{"formula": "Pd8Mg2Te", "sg": "Immm, no. 71", "xc": "r2SCAN", "interband part of Im ε(ω) at a photon energy of 3 eV": 10, "interband part of Im ε(ω) at a photon energy of 5 eV": 5.2}